Simulation summary

HSE06 hybrid DFT predicts that Ag₂AlInSTe₃ in P1 has a formation energy of -0.50 eV/atom. GGA-PBEsol gives lutetium aluminum oxide (Lu₆Al₂O) in Fm3̄m a formation energy of -0.82 eV/atom. vdW-DF2 predicts that Ga₂GeN in P6₃/mmc (remark: doubtful: it includes the strain energy of another functional's geometry) has a formation energy of 0.40 eV/atom. GGA-PBEsol predicts that cesium thallium ruthenium bromide (CsTlRuBr₆) in P4/nmm has a formation energy of -0.91 eV/atom. GGA-PBEsol gives Ga₂B₄As₃Sb₃ in P3m1 a formation energy of 0.16 eV/atom. DFT-LDA gives Rb₃NbSe₃Te in Cc (remark: doubtful: it includes the strain energy of another functional's geometry) a formation energy of -1.06 eV/atom. GGA-PBEsol predicts that barium tantalum tin oxide (Ba₂TaSnO₆) in P4/mmm has a formation energy of -2.65 eV/atom. WC gives silver copper chloride (AgCu₂Cl₄) in P4̄2m (remark: doubtful: it includes the strain energy of another functional's geometry) a formation energy of -0.49 eV/atom. PET-MAD-S 1.6+D3(BJ) (machine-learned potential) gives MgHg₃Se₃Te in P3m1 a formation energy of -0.52 eV/atom. GGA-PBEsol gives MgAg4Sn in F-43m a formation energy of -0.07 eV/atom. HSE06 hybrid DFT gives MnNi₂In₃ intermetallic in P4/mmm a formation energy of -0.13 eV/atom. OFR2 predicts that MgY₂Ag intermetallic in Fm3̄m has a formation energy of -0.16 eV/atom. GGA-PBEsol gives Pb₄S₂SeTe in R3̄m (ordered R3̄m structure with 20% unlike-atom pairs) a formation energy of -0.49 eV/atom. PET-OMat-S (machine-learned potential) gives Pd₂Ge₂TeSe in P2₁ a formation energy of -0.34 eV/atom. r2SCAN+rVV10 predicts that W₆S₃O in Amm2 has a formation energy of -0.23 eV/atom. SevenNet-l3i5 (machine-learned potential) predicts that Co2N in Pbcn has a formation energy of 0.02 eV/atom. MS-B86bl gives tungsten vanadium carbide (WV₂C) in Cmcm (remark: doubtful: it includes the strain energy of another functional's geometry) a formation energy of -0.26 eV/atom. GGA-PBEsol gives Ca2Cu2CoO2S2 in I4/mmm a formation energy of -1.41 eV/atom. HSE06+D3(BJ) predicts that As₂Te₅ in C2/m (remark: doubtful: it includes the strain energy of another functional's geometry) has a formation energy of 0.09 eV/atom. r2SCAN meta-GGA gives Ti2Rh2CoCuAl2 in P-4m2 a formation energy of -0.77 eV/atom. SCAN+rVV10 gives TaSn₃SSe₇ in P3m1 a formation energy of -0.45 eV/atom. MS-PBEl gives MnAg₇ intermetallic in I4/mmm (remark: doubtful: it includes the strain energy of another functional's geometry) a formation energy of 0.02 eV/atom. DFT-LDA predicts that ZnIn₂Se₄ (zinc indium selenide) in P4̄2m has a formation energy of -0.55 eV/atom. GGA-PBEsol gives Sc₄Po₃Te in Pm3̄m a formation energy of -0.86 eV/atom. HSE06 hybrid DFT gives zirconium tantalum germanide (Zr₃TaGe₂) in P3̄m1 (remark: doubtful: it includes the strain energy of another functional's geometry) a formation energy of -0.54 eV/atom. r2SCAN+rVV10 predicts that chromium titanium carbide (Cr₄TiC₅) in R3̄m (remark: doubtful: it includes the strain energy of another functional's geometry) has a formation energy of -0.18 eV/atom. PET-OMat-S (machine-learned potential) gives K₂MgZrSe₃S in C2/m (ordered C2/m structure with 50% unlike-atom pairs) a formation energy of -1.34 eV/atom. r2SCAN-L gives titanium palladium antimonide (Ti₂PdSb₃) in P4̄m2 a formation energy of -0.39 eV/atom. rMS-RPBEl gives tin indium telluride (Sn₂In₂Te₅) in P3m1 (ordered P3m1 structure with 21% unlike-atom pairs) (remark: doubtful: it includes the strain energy of another functional's geometry) a formation energy of -0.25 eV/atom. GGA-PBEsol predicts that cadmium magnesium zinc sulfide (CdMg₂ZnS₄) in P3m1 (ordered P3m1 structure with 10% unlike-atom pairs) has a formation energy of -1.06 eV/atom. GGA-PBEsol predicts that Bi₂AsTe in R3̄m has a formation energy of -0.05 eV/atom. GGA-PBEsol gives rubidium strontium cadmium antimonide (Rb₂SrCdSb₂) in P4̄m2 a formation energy of -0.60 eV/atom.